Relaxed structures from a DFT study of the reaction CH3OH* → CH2OH* + H* on Ir(211) precovered with 1.6 acac per nm²

They can include metastable forms and reference structures, such as a clean host or a free molecule. Learned potentials proposed many of the starting structures, and made any amorphous part.

A slab (C15H21Ir120O6), relaxed in rev-vdW-DF2 with the first 60 atoms held:
162
Lattice="13.643 0 0 -2.7286 13.3674 0 0 0 27.5" pbc="T T F"
Ir 6.822 0 6
Ir -0.273 1.337 6
Ir 6.276 2.674 6
Ir -0.819 4.01 6
Ir 5.73 5.347 6
Ir -1.364 6.684 6
Ir 5.184 8.02 6
Ir -1.91 9.357 6
Ir 4.639 10.694 6
Ir -2.456 12.031 6
Ir 2.183 0.446 6.788
Ir 8.732 1.782 6.788
Ir 1.637 3.119 6.788
Ir 8.186 4.456 6.788
Ir 1.091 5.792 6.788
Ir 7.64 7.129 6.788
Ir 0.546 8.466 6.788
Ir 7.094 9.803 6.788
Ir 0 11.139 6.788
Ir 6.549 12.476 6.788
Ir 11.187 0.891 7.575
Ir 4.093 2.228 7.575
Ir 10.642 3.565 7.575
Ir 3.547 4.901 7.575
Ir 10.096 6.238 7.575
Ir 3.002 7.575 7.575
Ir 9.55 8.912 7.575
Ir 2.456 10.248 7.575
Ir 9.004 11.585 7.575
Ir 1.91 12.922 7.575
Ir 0 0 8.363
Ir 6.549 1.337 8.363
Ir -0.546 2.674 8.363
Ir 6.003 4.01 8.363
Ir -1.091 5.347 8.363
Ir 5.457 6.684 8.363
Ir -1.637 8.02 8.363
Ir 4.912 9.357 8.363
Ir -2.183 10.694 8.363
Ir 4.366 12.031 8.363
Ir 9.004 0.446 9.151
Ir 1.91 1.782 9.151
Ir 8.459 3.119 9.151
Ir 1.364 4.456 9.151
Ir 7.913 5.792 9.151
Ir 0.819 7.129 9.151
Ir 7.367 8.466 9.151
Ir 0.273 9.803 9.151
Ir 6.822 11.139 9.151
Ir -0.273 12.476 9.151
Ir 4.366 0.891 9.938
Ir 10.914 2.228 9.938
Ir 3.82 3.565 9.938
Ir 10.369 4.901 9.938
Ir 3.274 6.238 9.938
Ir 9.823 7.575 9.938
Ir 2.729 8.912 9.938
Ir 9.277 10.248 9.938
Ir 2.183 11.585 9.938
Ir 8.732 12.922 9.938
Ir 13.345 1.337 10.713
Ir 6.247 2.669 10.716
Ir 12.799 4.011 10.718
Ir 5.702 5.347 10.716
Ir 12.248 6.684 10.722
Ir 5.152 8.012 10.719
Ir 11.708 9.356 10.721
Ir 4.606 10.688 10.718
Ir 11.158 12.018 10.718
Ir 4.061 13.361 10.719
Ir 1.615 3.121 11.448
Ir 2.148 0.439 11.453
Ir 8.697 1.78 11.457
Ir 8.159 4.45 11.453
Ir 1.062 5.79 11.456
Ir 7.609 7.121 11.46
Ir 0.52 8.46 11.457
Ir 7.057 9.799 11.464
Ir -0.023 11.14 11.46
Ir 6.517 12.47 11.452
Ir 11.189 0.894 12.26
Ir 4.095 2.218 12.266
Ir 10.646 3.563 12.297
Ir 3.552 4.907 12.298
Ir 10.112 6.202 12.303
Ir 3.015 7.562 12.337
Ir 9.559 8.909 12.263
Ir 2.462 10.245 12.29
Ir 9.01 11.616 12.293
Ir 1.919 12.923 12.333
Ir 6.564 1.33 13.127
Ir -0.536 2.678 13.119
Ir 6 4.013 13.108
Ir -1.092 5.358 13.136
Ir 5.471 6.684 13.136
Ir -1.633 8.024 13.146
Ir 4.919 9.356 13.117
Ir 4.377 12.022 13.122
Ir 10.909 13.365 13.116
Ir -2.172 10.702 13.152
Ir 8.969 0.423 13.762
Ir 1.864 1.771 13.757
Ir 8.403 3.133 13.769
Ir 1.301 4.46 13.762
Ir 7.893 5.79 13.78
Ir 0.804 7.13 13.784
Ir 7.349 8.461 13.781
Ir 0.237 9.8 13.766
Ir 6.834 11.15 13.788
Ir -0.301 12.504 13.782
Ir 10.833 2.207 14.534
Ir 3.733 3.543 14.535
Ir 9.719 7.578 14.503
Ir 9.195 10.199 14.505
Ir 4.272 0.908 14.567
Ir 10.298 4.897 14.561
Ir 3.208 6.201 14.559
Ir 2.636 8.905 14.563
Ir 2.119 11.582 14.586
Ir 8.649 12.907 14.581
H -0.14 9.446 16.219
H 5.125 10.714 16.212
H 0.157 2.007 16.288
H 6.711 3.43 16.288
O 11.821 0.254 16.403
O 4.775 1.612 16.39
C 11.702 1.611 16.4
C 4.623 2.967 16.397
O 2.878 9.359 16.495
C 2.993 10.705 16.535
C 10.332 2.158 16.584
C 3.239 3.476 16.59
O 10.27 4.569 16.634
O 3.142 5.887 16.626
C 1.858 11.58 16.734
H 12.826 3.42 16.798
H 5.698 4.805 16.809
H 4.46 12.288 16.752
H 9.611 1.39 16.896
C 12.933 2.329 16.885
H 2.546 2.686 16.909
C 5.832 3.717 16.886
C 4.38 11.198 16.86
H 2.133 12.585 17.076
C 10.101 3.46 17.215
C 2.963 4.776 17.203
C 0.491 11.233 17.247
C -0.004 9.81 17.258
H 0.731 9.133 17.718
O -0.2 12.144 17.691
H -0.972 9.769 17.772
H 13.119 2.05 17.938
H 6.017 3.443 17.941
H 4.605 10.919 17.905
H 1.32 4.504 18.518
C 9.601 3.489 18.627
C 2.38 4.808 18.582
H 8.593 3.041 18.658
H 9.549 4.518 18.999
H 2.427 5.823 18.995
H 2.88 4.089 19.246
H 10.24 2.874 19.28
